Calculations on CsLiGeF6 (P312) with RS-DDH yield a computed smallest direct gap of 11.82 eV.
Calculations on Hg2Zn4S3Se3 (No. 156) with SevenNet-0 (machine-learned potential) (remark: without LO-TO splitting) yield a highest zone-center phonon frequency of 291 cm-1.
With HISS+SOC, we obtain for ScNbSn (No. 129) a volume of 21.5 Å³/atom.
With GGA-PBEsol, we obtain for L21 ScCu2In ((001) biaxial strain, ε = -2%) a density of states within about 0.2 eV of the Fermi level of 0.364 states/eV per atom, a mean Fermi velocity of 5.858 10⁵ m/s, an energy relative to the unstrained cell of 5.264 meV/atom and a mean in-plane stress, positive in tension of -2.468 GPa.
Calculations on YAgOSe (P4/nmm) with MACE-MPA-0 (machine-learned potential) yield a formation energy of -1.97 eV/atom.
Calculations on CsClF6 (R-3m) (-1% uniaxial strain along [11-20]) with GGA-PBEsol (remark: without LO-TO splitting) yield a highest zone-center phonon frequency of 605 cm-1.
Calculations on YLuV2O8 (I-4) with HSE06 hybrid DFT (remark: doubtful) yield a mean electron effective mass of 2.41 m_e.
Calculations on Hg4S2SeTe (No. 121) (in the unit cell of Cd4S2SeTe) with GGA-PBEsol yield a lowest optical phonon at the zone centre (negative if imaginary) of 15.98 cm⁻¹.
With r2SCAN meta-GGA, we obtain for In2SnS (No. 122) (in the unit cell of In2SnSe) a mean distance to the nearest neighbour of 2.755 Å and a mean distance from the S site to its 4 nearest neighbours of 2.728 Å.
With GGA-PBEsol, we obtain for CrB-type tungsten monoboride a density of states within about 0.2 eV of the Fermi level of 0.395 states/eV per atom and a mean Fermi velocity of 6.723 10⁵ m/s.
With rVV10, we obtain for GeSbTe3 (No. 11) (remark: without LO-TO splitting) a highest zone-center phonon frequency of 168 cm-1.
Calculations on InGaSSe2 (Cc) (-0.5% biaxial strain in the (010) plane) with vdW-DF yield a volume of 29.0 Å³/atom.
With r2SCAN meta-GGA, we obtain for Nb3CrC4 (Pm-3m) a lattice constant a of 4.430 Å, a density of 7.237 g/cm³ and a mean distance to the nearest neighbour of 2.215 Å.
Calculations on Cd2AsI (No. 122) (1 GPa) with CAM-B3LYP yield a computed band gap of 3.85 eV.
Calculations on chalcopyrite magnesium silicon arsenide ((100)-plane biaxial strain: +1.6%, cell clamped out of plane) with r2SCAN meta-GGA yield a mean distance to the nearest neighbour of 2.447 Å, a shortest distance from As to its first shell of neighbours of 2.380 Å and a longest distance from As to its first shell of neighbours of 2.646 Å.
With MN12-SX, we obtain for Ag5Si (No. 189) a computed band gap of 0.00 eV.